First-principles data

At the HSE06+D3(BJ)//r2SCAN+rVV10 level, a single Ta adatom on β-Si3N4(10-10) with 4.5 NH2 and 4.5 NH per nm² (not reacted with the substrate) (remark: the same calculation in r2SCAN+rVV10 missed its lab check) shows an atomic binding energy to the surface, referenced to the atom in vacuum (positive if bound) of 1.90 eV.